With HLE17, we obtain for PtIr9W2 [#123] a density of states within about 0.4 eV of the Fermi level of 0.748 states/eV per atom. Calculations on a (11-20)-oriented surface of CuAuZr [#187] (6.7 Å film) with r²SCAN yield a work function of 4.38 eV. Calculations on a (010)-oriented surface of AlGaBAs3 [#44] (11.3 Å film) with HSE yield a calculated band gap of 0.70 eV. Calculations on a lanthanum dopant on a calcium site (14-fold site) in Pd2Ca3 [#148] (1 in 18) with HSE yield a substitution energy of -0.24 eV. Calculations on Zn2AgAu2Ca [#164] with HSE yield a density of states within about 0.4 eV of the Fermi level of 0.325 states/eV per atom. Calculations on a (100)-oriented surface of UAsS [#129] (5.7 Å film) with GGA-PBEsol yield a surface energy of 1.36 J/m². With r²SCAN50, we obtain for the neutral oxygen vacancy (next to 2 Ge and 1 Si) in HfGe2SiO8 [#12] (24-atom cell) a calculated widest gap near the Fermi level of 6.088 eV and a calculated gap between filled and empty levels of 6.088 eV. With MACE-MPA-0 (machine-learned potential), we obtain for C substituting for N (next to 2 Ga and 2 In) in InGa3N4 [Pmm2] (1 in 16) a substitution energy of 2.22 eV. With HSE, we obtain for a (010)-oriented slab of MnCa2O4 (about 14 Å thick (on the ordered crystal's own axes), with Mg for the outermost Ca) a magnetic moment of 0.43 μB per atom. Calculations on the neutral platinum vacancy (site 1 of 3) in Ga3AgPt4Ca2 [#115] (30-atom cell) with HSE yield a density of states within about 0.4 eV of the Fermi level of 0.319 states/eV per atom. With PET-OMat-S (machine-learned potential), we obtain for a lanthanum dopant on an yttrium site in Zn4RhY [#216] (1 in 4) a substitution energy of 0.73 eV. With HSEsol, we obtain for MnHf3Sc3TeSe [#174] a magnetic moment of 0.27 μB per atom.